DFT results

Crystal, Space group, Theory, Theoretical band-gap energy [eV]
Y4N2Po3, C2/m, HSE06, 0.71
monoclinic O2 Sc2 Te1, "P21/m, no. 11", r²SCAN+rVV10, 1.29
cubic Cu2 Ga1 Ti3, "Fd-3m, no. 227", r²SCAN, 0.00
tetragonal Ag3 As4 Li9, "I-42m, no. 121", HSE06, 1.09